## GaInZnO₄ (R3m, no. 160), Fe substituting for In, ordered model, q = +2, spin moment 3 μB
PBEsol results
remark: its small supercell probably lowers the symmetry
distance from Fe to O (the 6th nearest O): 1.96 Å
stretching force constant between Fe and O (the 6th nearest O): 1.5 eV/Å²